Calculated properties

Task: estimate the r2SCAN+rVV10 result for the reaction Ru(EtCp)(NC4H4) → C11H12NRu* + H* (by C-H scission; Ru(EtCp)(NC4H4) = (ethylcyclopentadienyl)(pyrrolyl)ruthenium) at a full inhibitor layer of aniline (bound by aniline → C6H6N* + ½ H2; 5.4 per nm²), less one molecule per cell, on clean (111) surface of copper (1.48 nm² cell).
Answer: Bader charge on the reacting Cu atom in the transition state 0.05 e, Bader charge on the reacting C atom in the transition state -0.35 e and Bader charge on the reacting H atom in the transition state -0.06 e